DFT results

rhombohedral rubidium potassium tin oxide (RbKSn2O3) in R-3m
functional: HSE06
magnetic moment per atom: 0.00 μ_B/atom

Ni6Cu3InGa2 in P-3m1
functional: r2SCAN
modulus of rigidity (G): 69 GPa
E-modulus: 183 GPa

monoclinic silver niobium oxide (AgNb3O8) in C2/c
functional: r2SCAN
bulk modulus: 124 GPa

monoclinic beryllium bicarbonate(001) surface in C2/c
functional: r2SCAN
ionisation potential from a semi-local functional: 8.34 eV
electron affinity (semilocal DFT): 1.41 eV